DFT results

diamond cubic Si, substitutional Ge atom adjacent to a substitutional N atom, charge 0, spin 1/2, about C3v symmetry, nucleus: Si with 4 Si at 2.35 Å, 3.77 Å from the atom with the most spin, mean of 3 alike by DD-PBE0 on HSE06 geometries (remark: sensitive to the k-mesh; the isotropic part lacks core polarization) → ²⁹Si a_iso -27.6 MHz, b(²⁹Si) (A∥ = a + 2b) -3.71 MHz
4H-SiC, N on the C site adjacent to a vacant Si site, 4H polytype, charge -2, spin 1/2, on the hexagonal site of C and the quasi-cubic site of Si, about C1 symmetry, nucleus: Si with 4 C at 1.83 to 1.90 Å, 1.83 Å from the atom with the most spin, the lower in isotropic coupling's size of 2 such by DD-PBE0 on HSE06 geometries (remark: the isotropic part lacks core polarization) → ²⁹Si a_iso 28.3 MHz, b(²⁹Si) (A∥ = a + 2b) 0.78 MHz
Si2N2O (Cmc2_1), vacant O site adjacent to a vacant O site, charge +1, spin 1/2, about Cs symmetry, nucleus: Si with 1 O at 1.63 Å and 3 N at 1.71 to 1.76 Å, 2.94 Å from the atom with the most spin, mean of 2 alike by r2SCAN on HSE06 geometries (remark: this charge is never the stable one; the isotropic part lacks core polarization) → ²⁹Si a_iso -4.89 MHz, b(²⁹Si) (A∥ = a + 2b) -0.63 MHz
β-Si3N4, N-on-Si antisite, charge +2, spin 1/2, about Cs symmetry, nucleus: Si with 4 N at 1.73 to 1.76 Å, 3.34 Å from the atom with the most spin, mean of 2 alike by PBEsol on HSE06 geometries (remark: the isotropic part lacks core polarization) → ²⁹Si a_iso 3.02 MHz, b(²⁹Si) (A∥ = a + 2b) -0.46 MHz
α-quartz SiO2 (P3_221), C on the Si site adjacent to interstitial Cu, charge 0, spin 1/2, about C2 symmetry, nucleus: Si with 4 O at 1.59 to 1.67 Å, 3.76 Å from the atom with the most spin, mean of 2 alike by r2SCAN on HSE06 geometries (remark: the isotropic part lacks core polarization) → ²⁹Si a_iso 1.12 MHz, b(²⁹Si) (A∥ = a + 2b) -0.28 MHz